{"formula": "Zr2SSe2Te", "sg": "Cm", "xc": "TM", "remark": "doubtful: it includes the strain energy of another functional's geometry", "enthalpy of formation [eV atom⁻¹]": -1.34}